Calculated properties

amorphous InGaZnO4 of low density (5.53 g/cm³), In atom (bonded to 6 O at 2.12 to 2.28 Å), defect-free, quenched sample 2 | r²SCAN (remark: such values missed their lab check, which had only other elements; a learned potential made the glass) | C_Q(¹¹⁵In) -124 MHz | EFG asymmetry parameter η 0.56
amorphous SiO2 of low density, reaction Si-O + H2O → Si-OH + H-O of one molecule with one Si-O bond, at one 1.63 Å bond picked as typical, with the attacked Si bonded to 4 O, and the leaving O to 2 Si at an angle of 136° to the bond | r2SCAN on r2SCAN+rVV10 geometries (remark: the same calculation in r2SCAN+rVV10 missed its lab check on reaction energies; the glass is a bond-switching model) | ΔE_rxn (vs. free molecule + empty glass, negative = favourable) 0.47 eV
Mn at the Σ7 [0001] symmetric tilt grain boundary with (21-30) boundary plane in hcp Ru, Ru-site substitution, solute areal density 1.64 nm⁻² | r2SCAN + Landauer transport (remark: this method missed its lab check on pure metals' clean boundaries; what a magnetic solute adds depends strongly on the functional; may not be converged) | additional specific resistance due to the solute 0.12 fΩ m² | RA 0.696 fΩ m² | ⟨R⟩, average electron reflection probability 50.5 % | ballistic Landauer conductance per unit area 0.7258 ×10¹⁵ S/m²
hydroxylated (-111) surface of monoclinic HfO2 with 2.3 terminal and 2.3 bridging OH groups per nm², N atom (bonded to 3 F, and to Hf of the surface) of intact adsorbed NF3, adsorption density 0.76 nm⁻² | r2SCAN on r2SCAN+rVV10 geometries (remark: at best metastable, as a reacted form is lower) | ground-state Bader charge of N 0.86 e